First-principles data

1. Sb-doped 2H-MoTe2 (P63/mmc, 6.25% of Te sites substituted, 1.6×10²¹ cm⁻³), periodically doped bulk layered solid, neutral dopants, cell held at the pristine r2SCAN+rVV10 size and shape, no spin-orbit interaction: TASK on r²SCAN+rVV10 geometries (remark: not checked against measurements) Fermi level below the valence band edge (undoped host with as many holes in jellium) 0.234 eV
2. BP (F-43m) with Be on 3.12% of the B sites (1.3×10²¹ cm⁻³), periodic array of neutral dopants, at the undoped r2SCAN lattice, no spin-orbit coupling: LAK on r²SCAN geometries (remark: not checked against measurements) Fermi level below the valence band edge (undoped host with as many holes in rigid bands) 0.360 eV, density of states at the Fermi level (undoped host with as many holes in rigid bands) 5.9e+21 per eV per cm³
3. GaAlAs2 (P-4m2) with a substitutional Mg concentration of 3.4×10²⁰/cm³ (3.12% of Ga lattice sites), ordered alloy, periodically repeated neutral dopants, lattice constants fixed at the undoped r2SCAN values, no SOC: TASK on r²SCAN geometries (remark: not checked against measurements) Fermi level below the valence band edge (undoped host with as many holes in jellium) 0.126 eV
4. Cd-substituted GaAlAs2 (P-4m2, 12.5% of the Al sublattice, dopant concentration 1.4×10²¹ cm⁻³), ordered alloy, periodically repeated neutral dopants, lattice constants fixed at the undoped r2SCAN values, no SOC: LAK on r²SCAN geometries (remark: not checked against measurements) Fermi level below the valence band edge (undoped host with as many holes in rigid bands) 0.285 eV, density of states at the Fermi level (undoped host with as many holes in rigid bands) 7.7e+21 per eV per cm³
5. GaAlAs2 (P-4m2) with Be on 3.12% of the Ga sites (3.4×10²⁰ cm⁻³), ordered alloy, periodic array of neutral dopants, at the undoped r2SCAN lattice, no spin-orbit coupling: LAK on r²SCAN geometries (remark: not checked against measurements) Fermi level below the valence band edge 0.118 eV, Fermi level below the conduction band edge 1.930 eV
6. GaAlAs2 (P-4m2) with Si on 1.56% of the As sites (3.4×10²⁰ cm⁻³), ordered alloy, periodic array of neutral dopants, at the undoped r2SCAN lattice, no spin-orbit coupling: LAK on r²SCAN geometries (remark: not checked against measurements) Fermi level below the valence band edge 0.115 eV, Fermi level below the conduction band edge 1.866 eV
7. antimony-doped ZnTe (F-43m) with a dopant concentration of 5.6×10²⁰ atoms/cm³ (3.12% of the tellurium replaced), regular array of uncharged dopant atoms, r2SCAN+rVV10-optimized cell of the undoped host, spin-orbit effects omitted: r²SCAN (remark: not checked against measurements) Fermi level below the valence band edge (undoped host with as many holes in jellium) 0.160 eV
8. AlAs (F-43m) with Ge on 3.12% of the As sites (6.8×10²⁰ cm⁻³), periodic array of neutral dopants, at the undoped r2SCAN lattice, no spin-orbit coupling: HSE06 on r²SCAN geometries (remark: not checked against measurements) Fermi level below the valence band edge (undoped host with as many holes in jellium) 0.153 eV
9. beryllium-doped SiGe (F-43m) with a dopant concentration of 3.7×10²⁰ atoms/cm³ (1.56% of the germanium replaced), ordered alloy, periodically repeated neutral dopants, lattice constants fixed at the undoped r2SCAN values, no SOC: LAK on r²SCAN geometries (remark: not checked against measurements) Fermi level below the valence band edge (undoped host with as many holes in jellium) 0.289 eV
10. Cd-substituted GaAlAs2 (P-4m2, 12.5% of the Ga sublattice, dopant concentration 1.4×10²¹ cm⁻³), ordered alloy, periodically repeated neutral dopants, lattice constants fixed at the undoped r2SCAN values, no SOC: TASK on r²SCAN geometries (remark: not checked against measurements) Fermi level below the valence band edge (undoped host with as many holes in jellium) 0.294 eV
11. vanadium-doped germanium (Fd-3m) with a substitutional dopant concentration of 6.8×10²⁰ cm⁻³ (1.56 at.%), neutral dopants in a periodic supercell, undoped r2SCAN lattice parameters, without SOC, CBM taken at L: r²SCAN (remark: not checked against measurements) Fermi level below the valence band edge (undoped host with as many holes in rigid bands) 0.328 eV, density of states at the Fermi level (undoped host with as many holes in rigid bands) 3.4e+21 per eV per cm³
12. Sb-doped 2H-MoSe2 (P63/mmc, 6.25% of Se sites substituted, 2.0×10²¹ cm⁻³), periodically doped bulk layered solid, neutral dopants, cell held at the pristine r2SCAN+rVV10 size and shape, no spin-orbit interaction: r²SCAN on r²SCAN+rVV10 geometries (remark: not checked against measurements; the sampled k-points may miss some valleys) Fermi level below the valence band edge (undoped host with as many holes in jellium) 0.464 eV
13. diamond (Fd-3m) with B on 0.781% of the C sites (1.4×10²¹ cm⁻³), periodic array of neutral dopants, at the undoped r2SCAN lattice, no spin-orbit coupling: LAK on r²SCAN geometries (remark: not checked against measurements) Fermi level below the valence band edge (undoped host with as many holes in rigid bands) 0.345 eV, density of states at the Fermi level (undoped host with as many holes in rigid bands) 6.2e+21 per eV per cm³
14. crystalline InAs (F-43m) containing 6.25 Hg_In impurities per hundred In sites (1.1×10²¹ cm⁻³), regular array of uncharged dopant atoms, r2SCAN+rVV10-optimized cell of the undoped host, spin-orbit effects omitted: r²SCAN (remark: not checked against measurements) Fermi level below the valence band edge 0.256 eV, Fermi level below the conduction band edge 0.279 eV
15. antimony-doped CdTe (F-43m) with a dopant concentration of 9.0×10²⁰ atoms/cm³ (6.25% of the tellurium replaced), regular array of uncharged dopant atoms, r2SCAN+rVV10-optimized cell of the undoped host, spin-orbit effects omitted: r²SCAN (remark: not checked against measurements) Fermi level below the valence band edge (undoped host with as many holes in jellium) 0.196 eV
16. magnesium-doped AlAs (F-43m) with a dopant concentration of 3.4×10²⁰ atoms/cm³ (1.56% of the aluminum replaced), periodic charge-neutral doping, pristine r2SCAN lattice constants, SOC not included: TASK on r²SCAN geometries (remark: not checked against measurements) Fermi level below the valence band edge (undoped host with as many holes in rigid bands) 0.091 eV, density of states at the Fermi level (undoped host with as many holes in rigid bands) 5.6e+21 per eV per cm³
17. germanium-doped GaP (F-43m) with a dopant concentration of 3.9×10²⁰ atoms/cm³ (1.56% of the phosphorus replaced), periodic charge-neutral doping, pristine r2SCAN lattice constants, SOC not included: r²SCAN (remark: not checked against measurements) Fermi level below the valence band edge (undoped host with as many holes in rigid bands) 0.137 eV, density of states at the Fermi level (undoped host with as many holes in rigid bands) 4.3e+21 per eV per cm³